First-principles data

Cl substituting for Se in HfSn2S5Se (P3m1) (1 in 4) was studied in r2SCAN+D3(BJ), where its unit cell dimension a equals 3.677 Å, its c-axis length equals 17.97 Å, its mean dopant-site bond length (CN = 3) equals 2.737 Å and its volume change per atom equals 0.027 %. Within DFT-LDA, the (111) surface of PtS2 (Pa-3) (10.1 Å film) (remark: doubtful: it includes the strain energy of another functional's geometry) is found to have a surface energy γ of 0.63 J m-2.